formula & symmetry & case & method & remark & result \\
\hline
ordered Hf$_{0.5}$Zr$_{0.5}$O$_{2}$ & Pc, No. 7 & interstitial Ca atom, chemically ordered alloy, most stable configuration on the diffusion path & HSE06 & depends on the cell's size; a rival form or path lies close; not checked against measurements & lowest eigenvalue of the elastic dipole tensor in charge state +2, with the Fermi level at the VBM (positive for lattice expansion) 24.4 eV; median eigenvalue of P$_{ij}$ for q = +2 and E$_{F}$ = E$_{v}$ (positive = lattice expansion) 26.8 eV; highest principal component of the elastic dipole tensor, P$_{max}$ (charge state +2, Fermi level at the valence band maximum, positive for expansion of the host) 31.4 eV \\
polar orthorhombic HfO$_{2}$ & Pca2$_{1}$, No. 29 & interstitial Sn atom, at the global minimum of its migration energy profile & PBEsol & a rival form or path lies close; not checked against measurements & minimum principal component of the elastic dipole tensor for q = 0 (positive = expansive) 34.9 eV; median of the three elastic dipole tensor eigenvalues for the defect with charge 0 (positive when the crystal tends to expand) 37.8 eV; highest principal component of the elastic dipole tensor, P$_{max}$ (charge state 0, positive for expansion of the host) 42.0 eV \\
Si2N2O & Cmc21 & vacancy of N next to interstitial H, in its lowest form at each charge & HSE06 & not checked against measurements & lowest eigenvalue of the elastic dipole tensor in charge state -2, with the Fermi level at the VBM (positive for lattice expansion) -12.7 eV; median eigenvalue of P$_{ij}$ for q = -2 and E$_{F}$ = E$_{v}$ (positive = lattice expansion) 10.3 eV; highest principal component of the elastic dipole tensor, P$_{max}$ (charge state -2, Fermi level at the valence band maximum, positive for expansion of the host) 17.2 eV \\
baddeleyite (ZrO$_{2}$) & - & interstitial C atom, at the global minimum of its migration energy profile & PBEsol & not checked against measurements & lowest eigenvalue of the elastic dipole tensor in charge state -2, with the Fermi level at the VBM (positive for lattice expansion) 6.8 eV; median eigenvalue of P$_{ij}$ for q = -2 and E$_{F}$ = E$_{v}$ (positive = lattice expansion) 12.7 eV; highest principal component of the elastic dipole tensor, P$_{max}$ (charge state -2, Fermi level at the valence band maximum, positive for expansion of the host) 20.4 eV \\
wurtzite AlN & - & pair made of a Ga substitutional on Al and a N vacancy defect, lowest-energy structure taken separately for each charge & HSE06 & not checked against measurements & minimum principal component of the elastic dipole tensor for q = 0 (positive = expansive) -2.0 eV; median of the three elastic dipole tensor eigenvalues for the defect with charge 0 (positive when the crystal tends to expand) -0.3 eV; highest principal component of the elastic dipole tensor, P$_{max}$ (charge state 0, positive for expansion of the host) 5.9 eV \\
4H-SiC & P6$_{3}$mc, No. 186 & Cu substitutional on Si, lowest-energy structure taken separately for each charge & r2SCAN & not checked against measurements & lowest eigenvalue of the elastic dipole tensor in charge state -2, with the Fermi level at the VBM (positive for lattice expansion) -1.2 eV; median eigenvalue of P$_{ij}$ for q = -2 and E$_{F}$ = E$_{v}$ (positive = lattice expansion) 5.5 eV; highest principal component of the elastic dipole tensor, P$_{max}$ (charge state -2, Fermi level at the valence band maximum, positive for expansion of the host) 14.3 eV \\
β-Ga2O3 & C2/m & interstitial Ni, in the lowest form on its migration path & r2SCAN & a rival form or path lies close; the supercell may bias an open shell's anisotropy; not checked against measurements & lowest eigenvalue of the elastic dipole tensor in charge state +2, with the Fermi level at the VBM (positive for lattice expansion) 11.8 eV; median eigenvalue of P$_{ij}$ for q = +2 and E$_{F}$ = E$_{v}$ (positive = lattice expansion) 18.6 eV; highest principal component of the elastic dipole tensor, P$_{max}$ (charge state +2, Fermi level at the valence band maximum, positive for expansion of the host) 19.5 eV \\
diamond cubic Si & Fd-3m, No. 227 & interstitial Fe atom, lowest-energy structure taken separately for each charge & HSE06 & - & lowest eigenvalue of the elastic dipole tensor in charge state +1, with the Fermi level at the VBM (positive for lattice expansion) 3.0 eV; median eigenvalue of P$_{ij}$ for q = +1 and E$_{F}$ = E$_{v}$ (positive = lattice expansion) 3.0 eV; highest principal component of the elastic dipole tensor, P$_{max}$ (charge state +1, Fermi level at the valence band maximum, positive for expansion of the host) 4.2 eV \\
cubic diamond (C) & - & pair made of As at a substitutional site and an interstitial H atom, lowest-energy structure taken separately for each charge & DD-r2SCAN & - & minimum principal component of the elastic dipole tensor for q = 0 (positive = expansive) 31.0 eV; median of the three elastic dipole tensor eigenvalues for the defect with charge 0 (positive when the crystal tends to expand) 46.3 eV; highest principal component of the elastic dipole tensor, P$_{max}$ (charge state 0, positive for expansion of the host) 46.3 eV \\
corundum (Al$_{2}$O$_{3}$) & - & pair made of a N substitutional on O and an O vacancy defect, lowest-energy structure taken separately for each charge & DD-r2SCAN & not checked against measurements & lowest eigenvalue of the elastic dipole tensor in charge state +1, with the Fermi level at the VBM (positive for lattice expansion) 0.7 eV; median eigenvalue of P$_{ij}$ for q = +1 and E$_{F}$ = E$_{v}$ (positive = lattice expansion) 7.2 eV; highest principal component of the elastic dipole tensor, P$_{max}$ (charge state +1, Fermi level at the valence band maximum, positive for expansion of the host) 15.8 eV \\
β-Si$_{3}$N$_{4}$ & P6$_{3}$/m, No. 176 & Hg substitutional on Si, lowest-energy structure taken separately for each charge & HSE06 & the supercell may bias an open shell's anisotropy; not checked against measurements & minimum principal component of the elastic dipole tensor for q = 0 (positive = expansive) 17.1 eV; median of the three elastic dipole tensor eigenvalues for the defect with charge 0 (positive when the crystal tends to expand) 27.9 eV; highest principal component of the elastic dipole tensor, P$_{max}$ (charge state 0, positive for expansion of the host) 31.5 eV \\
theta-TaN & P-6m2 & Si on Ta's site & PBEsol & a doubtful electronic state; not checked against measurements & minimum principal component of the elastic dipole tensor (positive = expansive) -6.4 eV; P$_{2}$, elastic dipole tensor eigenvalue with P$_{1}$ ≤ P$_{2}$ ≤ P$_{3}$ (positive for expansion) -6.4 eV; largest eigenvalue of the defect force-dipole tensor (positive when the defect expands the lattice) 3.7 eV \\
C54 TiSi2 & Fddd & Pt on Ti's site next to a vacancy of Ti, in the lowest form on its migration path & r2SCAN & a rival form or path lies close; not checked against measurements & minimum principal component of the elastic dipole tensor (positive = expansive) -10.1 eV; P$_{2}$, elastic dipole tensor eigenvalue with P$_{1}$ ≤ P$_{2}$ ≤ P$_{3}$ (positive for expansion) -6.1 eV; largest eigenvalue of the defect force-dipole tensor (positive when the defect expands the lattice) 0.1 eV \\
bixbyite In2O3 & Ia-3 & Bi on In's site, in its lowest form at each charge & DD-r2SCAN & not checked against measurements & minimum principal component of the elastic dipole tensor for q = 0 (positive = expansive) 8.8 eV; median of the three elastic dipole tensor eigenvalues for the defect with charge 0 (positive when the crystal tends to expand) 11.2 eV; highest principal component of the elastic dipole tensor, P$_{max}$ (charge state 0, positive for expansion of the host) 12.6 eV \\
wurtzite GaN & P63mc & Tc on Ga's site, in its lowest form at each charge & HSE06 & not checked against measurements & lowest eigenvalue of the elastic dipole tensor in charge state +2, with the Fermi level at the VBM (positive for lattice expansion) 1.3 eV; median eigenvalue of P$_{ij}$ for q = +2 and E$_{F}$ = E$_{v}$ (positive = lattice expansion) 8.1 eV; highest principal component of the elastic dipole tensor, P$_{max}$ (charge state +2, Fermi level at the valence band maximum, positive for expansion of the host) 8.1 eV \\
zircon-type HfSiO$_{4}$ & - & pair made of an O vacancy defect and an interstitial H atom, lowest-energy structure taken separately for each charge & r2SCAN & the supercell may bias an open shell's anisotropy; not checked against measurements & lowest eigenvalue of the elastic dipole tensor in charge state -2, with the Fermi level at the VBM (positive for lattice expansion) -3.0 eV; median eigenvalue of P$_{ij}$ for q = -2 and E$_{F}$ = E$_{v}$ (positive = lattice expansion) 3.8 eV; highest principal component of the elastic dipole tensor, P$_{max}$ (charge state -2, Fermi level at the valence band maximum, positive for expansion of the host) 10.3 eV \\
alpha-MoSi$_{2}$ & I4/mmm, No. 139 & Li substitutional on Mo & RPBE & not checked against measurements & minimum principal component of the elastic dipole tensor (positive = expansive) 1.6 eV; P$_{2}$, elastic dipole tensor eigenvalue with P$_{1}$ ≤ P$_{2}$ ≤ P$_{3}$ (positive for expansion) 1.6 eV; largest eigenvalue of the defect force-dipole tensor (positive when the defect expands the lattice) 1.8 eV \\
periclase (MgO) & - & pair made of a Cl substitutional on O and an O vacancy defect, at the global minimum of its migration energy profile & DD-r2SCAN & a rival form or path lies close; not checked against measurements & lowest eigenvalue of the elastic dipole tensor in charge state +1, with the Fermi level at the VBM (positive for lattice expansion) 14.8 eV; median eigenvalue of P$_{ij}$ for q = +1 and E$_{F}$ = E$_{v}$ (positive = lattice expansion) 18.2 eV; highest principal component of the elastic dipole tensor, P$_{max}$ (charge state +1, Fermi level at the valence band maximum, positive for expansion of the host) 18.2 eV \\
α-quartz SiO$_{2}$ & - & pair made of a F substitutional on O and an interstitial H atom, lowest-energy structure taken separately for each charge & DD-r2SCAN & the pair may not be bound; not checked against measurements & lowest eigenvalue of the elastic dipole tensor in charge state -2, with the Fermi level at the VBM (positive for lattice expansion) 1.0 eV; median eigenvalue of P$_{ij}$ for q = -2 and E$_{F}$ = E$_{v}$ (positive = lattice expansion) 4.8 eV; highest principal component of the elastic dipole tensor, P$_{max}$ (charge state -2, Fermi level at the valence band maximum, positive for expansion of the host) 5.9 eV \\
anatase TiO2 & I41/amd & N on O's site next to N on O's site, in its lowest form at each charge & HSE06 & not checked against measurements & lowest eigenvalue of the elastic dipole tensor in charge state +4, with the Fermi level at the VBM (positive for lattice expansion) 20.4 eV; median eigenvalue of P$_{ij}$ for q = +4 and E$_{F}$ = E$_{v}$ (positive = lattice expansion) 23.5 eV; highest principal component of the elastic dipole tensor, P$_{max}$ (charge state +4, Fermi level at the valence band maximum, positive for expansion of the host) 28.8 eV \\
zinc-blende Si$_{0.5}$Ge$_{0.5}$ & F-43m, No. 216 & pair made of a Ga substitutional on Si and a P substitutional on Ge, chemically ordered alloy, most stable configuration at every charge state & DD-r2SCAN & not checked against measurements & minimum principal component of the elastic dipole tensor for q = 0 (positive = expansive) -1.5 eV; median of the three elastic dipole tensor eigenvalues for the defect with charge 0 (positive when the crystal tends to expand) -1.5 eV; highest principal component of the elastic dipole tensor, P$_{max}$ (charge state 0, positive for expansion of the host) -1.2 eV \\
MnP-type NiSi & Pnma, No. 62 & interstitial C atom, at the global minimum of its migration energy profile & RPBE & a rival form or path lies close; not checked against measurements & minimum principal component of the elastic dipole tensor (positive = expansive) 2.7 eV; P$_{2}$, elastic dipole tensor eigenvalue with P$_{1}$ ≤ P$_{2}$ ≤ P$_{3}$ (positive for expansion) 7.3 eV; largest eigenvalue of the defect force-dipole tensor (positive when the defect expands the lattice) 17.6 eV \\